Simulation summary

Y2Ni3B6 (Cmmm) was studied in DFT (r2SCAN), where its cell length a equals 7.703 Å, its unit-cell parameter b equals 8.643 Å, its lattice parameter c equals 3.462 Å, its density ρ equals 6.034 g/cm^3, its nearest-neighbor distance averaged over all atoms equals 2.035 Å and its min. internuclear distance equals 1.742 Å.